Formula; Symmetry; System; Functional; Work function φ [eV]
Nb4B2SnGe; P-6m2; (11-20) surface, 8.2 Å film; HISS; 3.96